Calculated properties

According to r2SCAN+rVV10, an unsupported 8-cation-layer (101) slab cleaved from ferroelectric o-Hf0.5Zr0.5O2 (Pca21) (polar axis c, Hf and Zr in alternate planes, with 3 H2O taken up on each face and 1 × (H⁺ taken off on the positive face and H⁺ added on the negative face) per 37 Å² cell) (remark: not checked against measurements; some molecules are loosely bound and turn easily; sensitive to the arrangement of H) has a vacuum-level shift on going from the negatively to the positively polarised face of -0.42 eV and an ionization energy shift with respect to the bare film (referenced to the bulk band edge, average of both faces) of -0.93 eV. According to LDA on r2SCAN+rVV10 geometries, an unsupported 8-cation-layer (011) slab cleaved from ferroelectric o-HfO2 (Pca21) (polar axis c, with 1 × (O replaced by 2 F) on each face per 37 Å² cell) (remark: not checked against measurements; it may have no barrier to the lower form; only metastable) has a vacuum-level shift on going from the negatively to the positively polarised face of -1.17 eV. At the r2SCAN on r2SCAN+rVV10 geometries level, a free-standing (111) film of 5 cation layers cut from polar orthorhombic (Pca21) ZrO2 (polar axis c, with 1 HF taken up on each face per 46 Å² cell) (remark: not checked against measurements; it may have no barrier to the lower form; sensitive to the arrangement of H; only metastable) shows a vacuum-level shift on going from the negatively to the positively polarised face of -1.49 eV.